Simulation summary

Task: estimate the SevenNet-l3i5 (machine-learned potential) result for Mg₂Zn₃CdO₆ (Cm).
Answer: formation energy -1.73 eV per atom

Q: What does PET-MAD-S 1.6 (machine-learned potential) give for Y₂ScIn₃Al₂N₈ (Pm)?
A: The formation energy is -1.00 eV per atom.

Q: What does DFT (PBE) give for zabuyelite (lithium carbonate) (remark: doubtful: it includes the strain energy of another functional's geometry)?
A: The formation energy is -1.91 eV per atom.
Measurements on Li2CO3 (C2/c) find a formation enthalpy of -1215.9 kJ/mol (298 K).

Q: What does r2SCAN+SOC give for Cs2PtCl5F (I4mm)?
A: The formation energy is -1.67 eV per atom.

Q: What does PET-OMAD-S (machine-learned potential) give for AlInPAs (Pm)?
A: The formation energy is -0.33 eV per atom.

Q: What does PET-OMat-S+D3(BJ) (machine-learned potential) give for a sheet of In2GaAlSe6 (Cm) (1 layer)?
A: The formation energy is -0.49 eV per atom.

Task: estimate the PBE+D3(BJ) result for a two-dimensional crystal of VCl₃ (vanadium(III) chloride) (R3̄) (1L).
Answer: formation energy -1.27 eV per atom

Task: estimate the PET-OMat-S (machine-learned potential) result for In3Ga3Al2As8 (Pm).
Answer: formation energy -0.31 eV per atom

Q: What does DFT (PBEsol) give for m-lithium zirconate?
A: The formation energy is -2.83 eV per atom.
Experiment gives it a formation enthalpy of -1760.2 kJ/mol (298.15 K).

Task: estimate the PET-OMAD-S (machine-learned potential) result for a sheet of GeSSe (P2/m) (1 layer) (remark: doubtful: it includes the strain energy of another functional's geometry).
Answer: formation energy -0.21 eV per atom

Q: What does DFT (PBE) give for VWO₅ (Pmma)?
A: The formation energy is -2.10 eV per atom.

Q: What does DFT (PBEsol) give for CaZn₂Sb₂ (P3̄m1) (remark: doubtful: it includes the strain energy of another functional's geometry)?
A: The formation energy is -0.37 eV per atom.